SiH3N(CH3)2 on the Si-terminated (110) surface of Mo3Si precovered with 5.9 I/nm² (supercell area of 1.35 nm²) was studied in rev-vdW-DF2 (remark: this method missed its lab check on clean surfaces; it binds differently on the clean surface), where its ΔΔE_ads vs. clean surface (positive = weaker binding) equals 1.88 eV.